formula  symmetry  system  theory  remark  result
Ag3HfF7  R3m  -  revTPSS  doubtful  hole effective mass mh* harmonically averaged over directions 3.963 mₑ
lanthanum lead iodide (La2PbI2)  R-3m, no. 166  biaxially strained by +1% in the (001) plane  r2SCAN+rVV10  -  hole effective mass mh* harmonically averaged over directions 0.625 mₑ; E(ε) − E(0) 1.369 meV/atom; mean in-plane stress (negative in compression) 0.552 GPa
cesium tantalum niobium telluride (Cs6TaNbTe8)  P-43m, no. 215  -  r²SCAN  -  hole effective mass mh* harmonically averaged over directions 1.144 mₑ; 50th-percentile optical transition energy 4.616 eV
Ba2GeSe4  P21/m  -  r²SCAN  -  hole effective mass mh* harmonically averaged over directions 0.482 mₑ
C3H7PO2  P-1  -  r2SCAN+D3(BJ)  -  hole effective mass mh* harmonically averaged over directions 2.485 mₑ
C2H12Tl2N2  P2_1/c, no. 14  -  r2SCAN+D4+SOC  -  hole effective mass mh* harmonically averaged over directions 1.959 mₑ
B1 Be2 H1 O3  R-3c, no. 167  biaxially strained by +1.5% in the (0001) plane  r²SCAN  -  hole effective mass mh* harmonically averaged over directions 1.510 mₑ; E(ε) − E(0) 5.168 meV/atom; mean in-plane stress (negative in compression) 6.025 GPa
N2 O1 Ta1 Y1  P3_221, no. 154  -  HLE17  doubtful  hole effective mass mh* harmonically averaged over directions 1.429 mₑ
As2 Br2 Se1 Te1  P1, no. 1  -  LDA  doubtful  hole effective mass mh* harmonically averaged over directions 0.618 mₑ
mercury(I) iodide  I4/mmm, no. 139  under 1 GPa  r2SCAN+D3(BJ)  -  hole effective mass mh* harmonically averaged over directions 0.472 mₑ
La1 Mg2 O6 Sb1  R3, no. 146  -  r²SCAN  -  hole effective mass mh* harmonically averaged over directions 2.417 mₑ; GH 66.74 GPa; VRH Young's modulus 170.8 GPa; C11 248.6 GPa; C12 103.4 GPa
calcium zinc oxide (Ca2ZnO3)  P-3m1, no. 164  -  r²SCAN  -  hole effective mass mh* harmonically averaged over directions 0.932 mₑ
F2 O9 Pb2 Ti4  C2/m, no. 12  -  PBEsol  -  hole effective mass mh* harmonically averaged over directions 2.101 mₑ
Be8CoIrAl2 intermetallic  P-4m2, no. 115  -0.5% strain applied along the [100] axis  LAK  -  hole effective mass mh* harmonically averaged over directions 0.300 mₑ
La2CI2  P-3m1  -  BEEF-vdW  -  hole effective mass mh* harmonically averaged over directions 1.762 mₑ; GH 10.00 GPa; VRH Young's modulus 26.14 GPa; C11 68.12 GPa; C12 26.88 GPa
BaZrO3  I4/mcm  -  WC  doubtful  hole effective mass mh* harmonically averaged over directions 1.304 mₑ